First-principles data

non-crystalline In–Ga–Zn oxide with [In]:[Ga]:[Zn] = 1:3:2, O atom (bonded to 2 In, 1 Ga and 1 Zn; to 2 In and 1 Ga without the defect; 2.58 Å from the defect) at interstitial H (charge -1; as H on metal; nearest metals Zn at 1.6 Å, Ga at 2.2 Å, Zn at 2.7 Å, Ga at 2.9 Å and In at 3.0 Å)
functional: r2SCAN meta-GGA
remark: such values missed their lab check; a learned potential made the glass; usually not the lowest form at this charge
¹⁷O NMR quadrupolar coupling parameter C_Q: 2.98 MHz
quadrupolar asymmetry: 0.45

amorphous InGaZnO4 of low density (5.24 g/cm³), O atom (bonded to 1 In, 1 Ga and 1 Zn at 1.84 to 2.20 Å), defect-free, quenched sample 4
functional: r2SCAN with semicore states
remark: such values missed their lab check; a learned potential made the glass
¹⁷O NMR quadrupolar coupling parameter C_Q: 3.79 MHz

non-crystalline In–Ga–Zn oxide with [In]:[Ga]:[Zn] = 2:2:1, O atom (bonded to 3 In and 1 Ga; 3.71 Å from the defect) at interstitial H (charge +1; as a hydroxyl; nearest metals Zn at 2.4 Å, Zn at 2.4 Å, In at 2.7 Å, In at 3.4 Å and Ga at 3.5 Å)
functional: r2SCAN meta-GGA
remark: such values missed their lab check; a learned potential made the glass
¹⁷O NMR quadrupolar coupling parameter C_Q: 1.19 MHz
quadrupolar asymmetry: 0.64

non-crystalline In–Ga–Zn oxide with [In]:[Ga]:[Zn] = 4:1:1, O atom (bonded to 3 In and 1 Zn at 2.01 to 2.23 Å), quenched structure 3, no defects
functional: r2SCAN with semicore states
remark: such values missed their lab check; a learned potential made the glass
¹⁷O NMR quadrupolar coupling parameter C_Q: 3.40 MHz